Simulation summary

monoclinic HfO2 in P21/c, interstitial Cu, charge +1 | r2SCAN | nearest-neighbor Cu–Hf distance: 2.56 Å | Cu–Hf stretching force constant for the nearest Hf atom: 5.5 eV/Å²